Calculated properties

hexagonal IrTa<sub>3</sub>Zr<sub>2</sub> (P6<sub>3</sub>/mmc); r2SCAN; near-Fermi-level density of states (DOS, window half-width ≈ 0.4 eV) 0.656 states/eV per atom
(100) tetragonal BaCuSn surface (P4/nmm), t<sub>film</sub> = 11.7 Å; BEEF-vdW; calculated bandgap 0.00 eV
wolframite-type NiMoO4 (P2/c), La substituting for Mo, 1 in 4; MS-PBEl (remark: not the ground state); cell spin magnetic moment 4.999 μ_B; largest local magnetic moment (spin contribution) 1.618 μ_B
tetragonal Al<sub>5</sub>Rh (I4/mcm), neutral Al monovacancy (2-fold site), cell size N<sub>atoms</sub> = 48; SCAN+rVV10; near-Fermi-level density of states (DOS, window half-width ≈ 0.4 eV) 0.349 states/eV per atom
monoclinic C<sub>2</sub>Ca-III, Si replacing C (4-fold site), substituted fraction x = 1/48; HSE06; calculated largest energy gap near the Fermi level 2.154 eV; calculated HOMO-LUMO gap 2.154 eV
BaSrO4 (Cmmm); SOGGA (remark: doubtful: it includes the strain energy of another functional's geometry); enthalpy of mixing ΔH<sub>mix</sub> from the I4/mmm end members BaO<sub>2</sub> and SrO<sub>2</sub> 25.40 meV/atom
AgCuAl2Se4 (I-42m), (100) surface, 11.2 Å film; PBEsol; surface energy 0.94 J/m^2
(100) orthorhombic CdPb<sub>3</sub>S<sub>4</sub> surface (Imm2), t<sub>film</sub> = 6.1 Å; HSE12+SOC; calculated bandgap 1.18 eV
monoclinic La<sub>8</sub>P<sub>4</sub>Se<sub>3</sub> (C2/m); BEEF-vdW; calculated bandgap 0.00 eV
(100) tetragonal Hf<sub>2</sub>NNiZn surface (P4/nmm), t<sub>film</sub> = 6.8 Å; HSE06; calculated bandgap 0.00 eV
rhombohedral Fe<sub>2</sub>O<sub>3</sub> (R-3c), Ni replacing Fe, substituted fraction x = 1/16; N12 (remark: doubtful); near-Fermi-level density of states (DOS, window half-width ≈ 0.4 eV) 1.007 states/eV per atom; spin polarization ratio near the Fermi energy -36.89 %; cell spin magnetic moment 30.82 μ_B; largest local magnetic moment (spin contribution) 3.419 μ_B
(010) orthorhombic CaGa<sub>2</sub>Sr surface (Amm2), t<sub>film</sub> = 8.5 Å; HSE06; near-Fermi-level density of states (DOS, window half-width ≈ 0.2 eV) 0.448 states/eV per atom
rhombohedral CdO<sub>3</sub>Sn, Bi replacing Sn, substituted fraction x = 1/8; HSE06; calculated largest energy gap near the Fermi level 1.205 eV; calculated HOMO-LUMO gap 0.255 eV; cell spin magnetic moment 1 μ_B; largest local magnetic moment (spin contribution) 0.161 μ_B [experimental value: undoped CdO3Sn (ilmenite, R-3): band gap 3.07 eV]
cubic Cu<sub>5</sub>O<sub>8</sub> (F-43m); r2SCAN (remark: doubtful); ΔH<sub>f</sub> -0.42 eV per atom
V2FeGa (Ama2); HSE06 (remark: doubtful: it includes the strain energy of another functional's geometry); ΔH<sub>f</sub> 0.09 eV per atom
(100) monoclinic KLiTe<sub>2</sub>Zn surface (C2/m), t<sub>film</sub> = 12.0 Å; LDA (remark: doubtful: it includes the strain energy of another functional's geometry); surface energy 0.41 J/m^2